With GAM, we obtain for In2Ga2PSb3 in R3m a formation energy of -0.1 eV per atom.
Calculations on RhNiCuIn in F-43m with r2SCAN yield a formation energy of -0.1 eV per atom.
Calculations on Cs₃RbSe₂ in P4̄m2, No. 115 with PBEsol yield a formation energy of -1.1 eV per atom.
With PBEsol, we obtain for MgFeF₆ in R3̄, No. 148 a formation energy of -2.5 eV per atom.